{"compound": "Hf2SnGeO8", "space_group": "Cmm2", "method": "PBEsol", "remark": "without LO-TO splitting", "highest zone-center phonon frequency [cm⁻¹]": 789}
{"compound": "Ga2AlSb3", "space_group": "I-4m2", "system": "-2% biaxial strain in the (001) plane", "method": "PBEsol", "remark": "without LO-TO splitting", "highest zone-center phonon frequency [cm⁻¹]": 338}
{"compound": "InAlAsBi", "space_group": "R3m", "system": "on the lattice of InAlAsSb", "method": "SevenNet-l3i5 (machine-learned potential)", "remark": "without LO-TO splitting", "highest zone-center phonon frequency [cm⁻¹]": 324}
{"compound": "GaS", "system": "2D form, -1.2% biaxial strain in its plane", "method": "PET-OMat-S (machine-learned potential)", "remark": "without LO-TO splitting", "highest zone-center phonon frequency [cm⁻¹]": 352}